compound, space group, system, functional, remark, result
polar orthorhombic (space group No. 29) Hf₀.₅Zr₀.₅O₂ co-substituted with La (12.5% of cation sites) and Si (6.25% of cation sites) plus compensating O-site vacancies (3.12% of O sites), -, "fully relaxed, single Hf₁₃Zr₁₃La₄Si₂O₆₂ SQS", HSE, not checked against measurements; the polar phase is strongly distorted, "B_H 161 GPa; isotropic aggregate shear modulus, (G_V + G_R)/2 64 GPa"
Ru(CO) adsorbed on Ru(0001) with an N precoverage of 3.9 nm⁻², -, slab cell with a surface area of 1.02 nm², rev-vdW-DF2, the search may have missed a lower arrangement of the layer, shortest Ru(adsorbate)–Ru(surface) bond length 2.52 angstrom; adsorbate Ru–C bond length 1.87 angstrom; adsorbate C–O bond length 1.16 angstrom
a-InGaZnO₄ cooled at a rate of 270 × 10¹² K/s, -, "O atom (bonded to 2 Ga and 1 Zn; 1.97 Å from the defect) at interstitial H (charge -1; as a hydroxyl; nearest metals Zn at 2.4 Å, Ga at 2.4 Å, Ga at 2.5 Å, In at 2.7 Å and Zn at 2.7 Å)", HSE06 on r2SCAN geometries, "such values missed their lab check; a learned potential made the glass; the structure isn't a minimum in HSE06; it may ionize in a larger cell; metals trap two of the electrons, and in HSE06 such forms are almost never as stable as charge +1", ¹⁷O NMR quadrupolar coupling parameter C_Q 4.99 MHz
SrAu5, P6/mmm, -, RPBE, not checked against measurements, electron-phonon interaction constant lambda 0.511; electron–phonon transport coupling parameter λ_tr for current along a 0.531; transport electron-phonon coupling strength λ_tr for current along c 0.472; Allen-Dynes logarithmic average phonon frequency 5.56 meV
amorphous indium zinc oxide (1:2 In:Zn) with one O replaced by Cl, -, "O site, d(O–Zn) = 1.92, 1.99, 2.08 Å and d(O–In) = 2.10 Å in the defect-free cell", HSE06 (relaxed in HSE06), "a learned potential made the glass; not checked against measurements; one site in one model; the ion has left its site, so it's more like an interstitial near a neutral vacancy; in a larger cell the conduction band may take its electrons", (+/-) charge transition level below the CBM -1.48 eV
Al(CH₃CH(CH₃)O)I2 adsorbed on the aluminum-terminated (110) surface of γ-phase TiAl, -, -, detailed balance with unit sticking on optB88-vdW//rev-vdW-DF2, "the same calculation in rev-vdW-DF2 missed its lab check on binding energies; some starts fell apart, so it may be short-lived", lg(k_des/s⁻¹) at T = 200 °C -11.0; lg(k_des/s⁻¹) at T = 300 °C -5.9; lg(k_des/s⁻¹) at T = 400 °C -2.3
"W(NtBu)2(NMe2)2 adsorbed on bare Si(100), with buckled dimers (p(2×2))", -, "adsorbed without dissociation, 0.42/nm²", r2SCAN+rVV10, "the gap nearly closes, so it's sensitive to the cell and method", nonlocal vdW term of the adsorption energy -1.06 eV
α-quartz SiO2(0001) with 9.7 geminal silanols per nm², -, "ordered monolayer of the aminosilane C12H29NSi (O-H* + R-SiMe2(NMe2) → O-SiMe2R* + HNMe2, R = octyl), 2.44 molecules per nm², 2 per cell", rev-vdW-DF2, not checked against measurements, SAM formation energy per molecule vs the unfunctionalized surface and gas-phase precursor (negative if exothermic) -0.95 eV; grafting energy per unit area from the vapour onto the ungrafted surface (negative = favourable) -2.3 eV/nm²
amorphous In-Ga-Zn oxide (In:Ga:Zn = 10:1:1), -, "O atom (bonded to 2 In and 1 Ga; 3.07 Å from the defect) at an O vacancy (charge 0; the missing O was bonded to 3 In; nearest metals In at 1.7 Å, In at 2.1 Å, In at 2.1 Å, In at 3.1 Å and In at 3.6 Å)", LAK on r2SCAN geometries, such values missed their lab check; a learned potential made the glass, ¹⁷O NMR quadrupolar coupling parameter C_Q 4.72 MHz
clean monoclinic HfO₂(001) surface, -, "F atom (in F5W; bonded to W, and to Hf of the surface; F-W 1.93 Å, F-surface Hf 2.39 Å) of reacted WF6 (split into F5OW (with O from the slab, on Hf) and F (on Hf)), adsorbed at a surface density of 0.95 × 10¹⁴ per cm²", PBEsol ΔSCF on r2SCAN+rVV10 geometries, "its lab check passed, but had no case like this; the surface is metastable, as it has a lower form; other products may be lower", F 1s XPS binding energy referred to the vacuum level of the surface before adsorption and calibrated to a single measured peak 692.31 eV
bare Mo(110) slab, -, "MoCl5 adsorbed on a full inhibitor layer of imidazole (bound by imidazole → C3H3N2* + ½ H2; 5.9 per nm²), less one molecule per cell,, in-plane cell area 1.54 nm²", rev-vdW-DF2//r2SCAN+rVV10, "not checked against measurements; the adsorbed precursor is ionized, so this holds only at about one per cell", "molecular adsorption energy, E(surface + molecule) − E(surface) − E(molecule) -3.49 eV"
fifth transition state in the aqueous cleavage of the Si-N bond of Si(NHSiH3)(NH2)2-NHSiH3 (a cluster model of silicon nitride) by HF with H3O⁺, -, "3 further explicit waters, etchant at 1 mol/L, its parts already together, associative path; at this point: Si-N breaks", B3LYP-D4/C-PCM, -, r(Si–N_leaving) 3.095 angstrom; imaginary-mode frequency ν_i (magnitude) 48 cm^-1
gaseous NbS2, -, name: niobium disulfide, ωB97X-D3(BJ), -, "harmonic vibrational wavenumber (mode 1 of 3, in increasing order) 177 cm^-1; harmonic vibrational wavenumber (mode 2 of 3, in increasing order) 586 cm^-1; harmonic vibrational wavenumber (mode 3 of 3, in increasing order) 591 cm^-1"
single F atom adsorbed on the bare Ta-terminated θ-TaN(0001) surface, -, -, rev-vdW-DF2, -, "shortest distance to an Ta atom at the most stable adsorption site 2.21 angstrom; Δz from the clean surface's topmost atom, at the most stable binding site 1.37 angstrom; net Bader charge at the lowest-energy adsorption site -0.76 e; magnitude of the adatom's Hirshfeld magnetic moment (spin only) at the lowest-energy site 0.00 μB"
gas-phase electron-impact dissociative ionization e + PtCl₂ → PtCl⁺ + Cl + 2e, -, -, r2SCAN-D4//ωB97X-D3(BJ), not checked against measurements, reaction threshold energy from thermochemistry at 0 K 13.49 eV
transition state of the gas-phase oxidative addition Ir(acac)(CO) + CH4 → IrH(acac)(CH3)(CO), -, "singlet path, step 2 of 2; acac: acetylacetonate", ωB97X-D3(BJ), -, absolute frequency of the imaginary mode 564 cm^-1; net Hirshfeld charge on the first reactant moiety -0.07 e
amorphous Si3N4 with 4.3 NH2 and 4.3 NH per nm², -, "reaction C2H3O2* + H2O → AcOH + OH* at a full inhibitor layer of acetic acid (bound by AcOH + NH2* → C2H3O2* + NH3; 4.3 per nm²), 1.16 nm² cell, gas at 10 Pa", transition-state theory on rev-vdW-DF2//r2SCAN+rVV10, r2SCAN+rVV10 missed its lab check on layers' densities and losses; its edge-sharing tetrahedra may be unusually reactive; one patch of a glass that a learned potential made; the slab has a lower form, "activation energy from the local Arrhenius slope for gaseous product desorption at 250 °C 0.70 eV; 250 °C desorption rate constant of the gaseous product, as log10(k/s⁻¹) 10.8"
gas-phase electron-impact dissociative ionization e + SiClI₂ → SiI₂⁺ + Cl + 2e, -, -, CCSD(T)//ωB97X-D3(BJ), not checked against measurements, reaction threshold energy from thermochemistry at 0 K 11.56 eV
SiCl2I2 adsorbed on Si-terminated C49-TiSi2(021) (axes a < c < b), -, -, r2SCAN+rVV10//rev-vdW-DF2, the same calculation in rev-vdW-DF2 missed its lab check on binding energies, "harmonic-oscillator adsorption free energy at 10 Pa, 200 °C 0.80 eV; harmonic-oscillator adsorption free energy at 10 Pa, 300 °C 1.05 eV; harmonic-oscillator adsorption free energy at 10 Pa, 400 °C 1.31 eV"
(0001) graphite surface, -, "one impact of a neutral 5 eV Ar atom, 60° off normal, 0 K slab, initial line of flight 1.80 and 0.95 Å from two C atoms of the top layer, depth z positive into the slab from the outermost host atom", r2SCAN molecular dynamics, "the total energy wasn't well conserved; one trajectory, not a mean", kinetic energy of the impinging particle at a simulation time of 72.8 fs 3.61 eV; kinetic energy of the impinging particle at a simulation time of 88.4 fs 3.61 eV; kinetic energy of the impinging particle at a simulation time of 104 fs 3.74 eV; kinetic energy of the impinging particle at a simulation time of 119.6 fs 3.81 eV; kinetic energy of the impinging particle at a simulation time of 150.7 fs 3.84 eV; kinetic energy of the impinging particle at a simulation time of 166.3 fs 3.85 eV
SnO2 (P42/mnm) with Nb on 4.17% of the Sn sites (1.1×10²¹ cm⁻³), -, "periodic array of neutral dopants, at the undoped r2SCAN lattice, no spin-orbit coupling", r²SCAN, "the same calculation in HSE06 missed its lab check; dopant states pin the Fermi level, so the carrier count is an estimate", "ΔE_BM (pristine host, rigid-band model, equal electron density) 0.755 eV; optical mass m_opt of the unperturbed host bands filled to the same electron concentration 0.310 m0; unscreened ħω_p (undoped host, rigid bands, same electron concentration) 1.22 eV"
Ti₅Si₃, P6₃/mcm, "Al diffusion via vacancies, substituting for Ti, as a complex with a vacant Ti site", RPBE on r2SCAN geometries, the same calculation in r2SCAN missed its lab check, activation energy of diffusion at a fixed vacancy concentration 2.29 eV
amorphous Ga-Zn oxide (Ga:Zn = 1:2), -, "Zn atom (bonded to 4 O; 2.70 Å from the defect) at interstitial H (charge -1; as a hydroxyl; nearest metals Zn at 2.5 Å, Zn at 2.7 Å, Zn at 2.8 Å, Ga at 2.9 Å and Ga at 3.0 Å)", LAK on r2SCAN geometries, "such values missed their lab check; a learned potential made the glass; it may ionize in a larger cell; metals trap two of the electrons, and in HSE06 such forms are almost never as stable as charge +1", QCC C_Q for Zn-67 14.0 MHz
reaction GeFBr(g) + e⁻ → GeBr⁻(g) + F(g), -, -, r2SCAN-D4//ωB97X-D3(BJ), not checked against measurements, reaction threshold energy from thermochemistry at 0 K 3.91 eV